When CoNi$_{5}$ [P$\bar{6}$2m] is calculated with DFT-r2SCAN, the formation energy is 0.03 eV per atom.
When Zr$_{4}$Mn [I4/m] is calculated with DFT-r2SCAN, the formation energy is 0.07 eV per atom.
When ScSbF$_{6}$ [P1] is calculated with r2SCAN+rVV10, the formation energy is -3.38 eV per atom.
Experimentally, B2O3 (phase not stated) has a formation enthalpy of -1263.6 kJ/mol (298 K). We ran r2SCAN+rVV10 on boric oxide (B$_{2}$O$_{3}$) [Cmcm] and found that its formation energy is -2.54 eV per atom.
When BiTeS$_{4}$ [P$\bar{1}$] is calculated with r2SCAN+rVV10, the formation energy is -0.13 eV per atom.
When W7Ge3 [P4/mmm] is calculated with DFT-r2SCAN, the formation energy is 0.08 eV per atom.
We ran r2SCAN+rVV10 on Ag2RhSiSe5 [Pnma] and found that its formation energy is -0.35 eV per atom.
When GaSiBO$_{5}$ [Pnma] is calculated with DFT-r2SCAN, the formation energy is -2.51 eV per atom.
When Te2S [Cm] is calculated with r2SCAN+rVV10, the formation energy is 0.04 eV per atom.
When MoNiIrSi$_{2}$ [Pnma] is calculated with DFT-r2SCAN, the formation energy is -0.39 eV per atom.
We ran DFT-r2SCAN on Sc$_{2}$TiIr$_{5}$B$_{2}$ [P4/mbm] and found that its formation energy is -0.97 eV per atom.
When SnGe$_{2}$Si [P$\bar{3}$] is calculated with DFT-r2SCAN, the formation energy is 0.07 eV per atom.
When Cd$_{3}$AsI$_{3}$ [R3m] is calculated with DFT-r2SCAN, the formation energy is -0.47 eV per atom.
We ran r2SCAN+U on NiHf$_{2}$O$_{5}$ [P$\bar{1}$] and found that its formation energy is -3.17 eV per atom.
We ran r2SCAN+U on GaTiO3 [Pnnm] and found that its formation energy is -2.70 eV per atom.
We ran DFT-r2SCAN on Y2Si5 [Cmcm] (no spin) and found that its formation energy is -0.49 eV per atom.
We ran DFT-r2SCAN on HfZr$_{2}$N$_{4}$ [Cmc2$_{1}$] and found that its formation energy is -1.81 eV per atom.
When AuVCl$_{6}$ [Cmcm] is calculated with r2SCAN+U+rVV10, the formation energy is -0.86 eV per atom.
When Ti4CO4 [C2/m] is calculated with DFT-r2SCAN, the formation energy is -2.65 eV per atom.
We ran r2SCAN+rVV10 on AlSn3Sb3 [P-3m1] and found that its formation energy is 0.04 eV per atom.
When Zr$_{2}$Fe$_{2}$In [Cmmm] is calculated with DFT-r2SCAN, the formation energy is -0.17 eV per atom.
When CsFeBP$_{3}$O$_{11}$ [Pnma] is calculated with r2SCAN+U, the formation energy is -2.45 eV per atom.
When Nb2Mn3Sn [P63/mmc] is calculated with DFT-PBEsol, the formation energy is -0.04 eV per atom.
When Ta$_{2}$RuAu [P4/nmm] is calculated with DFT-r2SCAN, the formation energy is -0.24 eV per atom.
When Be$_{2}$Mo$_{2}$BN$_{5}$ [R3m] is calculated with DFT-r2SCAN, the formation energy is -0.92 eV per atom.
When CuGa$_{2}$VN$_{4}$ [Pmn2$_{1}$] is calculated with DFT-r2SCAN, the formation energy is -0.52 eV per atom.
When Ca$_{2}$TiO$_{4}$ [Pbam] is calculated with DFT-r2SCAN, the formation energy is -3.34 eV per atom.
When Ba$_{2}$GaO$_{3}$ [P2$_{1}$/c] is calculated with DFT-r2SCAN, the formation energy is -2.52 eV per atom.
We ran r2SCAN+rVV10 on SnSi2O5 [P-1] and found that its formation energy is -2.63 eV per atom.
We ran r2SCAN+U on NiSc2O4 [Pnma] and found that its formation energy is -3.03 eV per atom.
We ran r2SCAN+rVV10 on Bi$_{2}$S$_{5}$ [P2$_{1}$] and found that its formation energy is -0.16 eV per atom.
We ran DFT-HSE06 on K$_{8}$SrCaW$_{4}$ReO$_{20}$(AsO$_{4}$) [R3] and found that its formation energy is -2.18 eV per atom.